At the DFT-PBE level, monoclinic Al1 Ga2 O12 P3 [C2, No. 5] shows a GaPO4–AlPO4 mixing energy (P3121 endmembers as reference) of 0.478 meV per atom.